First-principles data

LiI in P6$_{3}$mc, type: rock salt by the relaxation of a second structure type (r2SCAN) -> volume change on transformation to the rock-salt structure -17.4 %, DFT bandgap shift ΔE$_{g}$ on going to the rocksalt phase -0.07 eV